DFT results

formula; space group; theory; remark; P₂SSe₂–Sb₂SSe₂ mixing energy (C2/m endmembers as reference) [meV per atom]
Sb₃PS₂Se₄; Cm; rVV10; doubtful: the cell and its end members may not have kept one structure; 22.90